Calculated properties

Formula	Space group	System	Theory	Remark	Formation energy E_f [eV]	observed
indium monobismuthide (InBi)	P4/nmm	neutral In vacancy defect (VIn), In-rich	r²SCAN+rVV10	ends as Bi on In's site beside a vacancy of Bi	1.07	-
AgCd	Pm-3m	neutral Ag vacancy, Ag-rich	r²SCAN	-	0.28	-
divanadium pentoxide (V2O5)	C2/m	neutral vanadium vacancy defect (Va_V), V-rich	r²SCAN+rVV10	-	11.66	-
eta-Ta2N3	Pnma	neutral Ta vacancy defect (VTa), site 4c at 0.02 0.25 0.19, Ta-rich	r²SCAN	Another defect let the crystal relax to a form that is 3 meV per atom lower, so the crystal may be unstable, though in a metal so small a gain may come from the sampling of k-points	4.83	-
Sr3Au8Ge3	Pnnm	neutral Sr vacancy defect (VSr), site 4g at 0.01 0.3 0, Sr-rich	r²SCAN	-	3.22	-
ordered Sb2Se2.25S0.75	P-1	neutral S vacancy defect (VS), site 2i at 0.4 0.38 0.05, S-rich	r²SCAN+rVV10	-	1.64	-
Bi2AsS2	C2/m	neutral Bi vacancy defect (VBi), site 4i at 0.27 0 0.83, Bi-rich	r²SCAN+rVV10	ends as another defect, in which one As atom has moved into the empty site	1.80	-
In8SbAs7	F-43m	neutral As vacancy, site 24g at 0.5 0.25 0.25, As-rich	r²SCAN+rVV10	-	2.74	-
antifluorite dimagnesium germanide	Fm-3m	neutral Mg vacancy defect (VMg), Mg-rich	r²SCAN	-	1.60	-
monoclinic iron monogermanide	-	neutral Fe vacancy defect (VFe), site 2c at 0 0 0.5, Fe-rich	r²SCAN	-	0.34	-
Mn7Pd9	I4/mmm	neutral Mn vacancy defect (VMn), site 2a at 0 0 0, Mn-rich	r²SCAN	-	2.24	-
ordered Mg0.5Cd0.5Te	Pmc21	neutral Mg vacancy defect (VMg), Mg-rich	r²SCAN+rVV10	-	4.17	-
luzonite Ga0.75Al0.25As	P-43m	neutral Ga vacancy defect (VGa), Ga-rich	r²SCAN	-	3.96	-
Ag2BeSnSe4	I-4	neutral Be vacancy defect (VBe), Be-rich	r²SCAN+rVV10	-	2.81	-
CsAgNpS3	Cmcm	neutral Ag vacancy defect (VAg), Ag-rich	r²SCAN+rVV10	-	1.29	-
Mg3ZnSe4	P-43m	neutral Se vacancy, Se-rich	r²SCAN+rVV10	-	4.31	-
strontium metaniobate (SrNb2O6)	P21/c	neutral Sr vacancy defect (VSr), Sr-rich	r²SCAN	-	10.77	-
ordered Hg0.8Cd0.2Te	P3m1	neutral Cd vacancy defect (VCd), site 1b at 1/3 2/3 0.1, Cd-rich	r²SCAN+rVV10	-	2.31	-
Rb6Si10O23	Amm2	neutral Si vacancy, site 8f at 0.19 0.2 0.97, Si-rich	r²SCAN	-	12.56	-
BaAl2O4	P6322	neutral Ba vacancy, Ba-rich	r²SCAN	-	10.40	-
barium disulfide (BaS2)	C2/c	neutral S vacancy defect (VS), S-rich	r²SCAN+rVV10	-	0.91	-
Al6C3N2	R-3m	neutral N vacancy, N-rich	r²SCAN	-	4.59	-
ZrGeTe	P4/nmm	neutral Ge vacancy, Ge-rich	r²SCAN	-	1.81	-
cubic zinc telluride	-	neutral Te vacancy defect (VTe), Te-rich	r²SCAN+rVV10	-	3.55	-
thallium bismuth ditelluride (TlBiTe2)	R-3m	neutral Te vacancy defect (VTe), Te-rich	r²SCAN+rVV10	-	1.90	-
YPdGa	Pnma	neutral Pd vacancy defect (VPd), Pd-rich	r²SCAN	-	2.50	-
CuInSeS	I212121	neutral Se vacancy defect (VSe), Se-rich	r²SCAN	-	2.09	-
β-elemental tin	I41/amd	neutral single vacancy (VSn), Sn-rich	r²SCAN	-	0.69	Sn (white tin (tetragonal), I41/amd): vacancy formation energy = 0.52 eV (length measurements)
CaCu2Si2	I4/mmm	neutral Si vacancy defect (VSi), Si-rich	r²SCAN	-	2.08	-
ScNiC2	P4/nmm	neutral Ni vacancy defect (VNi), Ni-rich	r²SCAN	-	0.72	-
2H delafossite copper aluminum dioxide	-	neutral O vacancy defect (VO), O-rich	r²SCAN	-	6.14	-
Ba4Zr3TiO12	I4mm	neutral Zr vacancy, site 4b at 0 0.5 0.25, Zr-rich	r²SCAN	-	15.10	-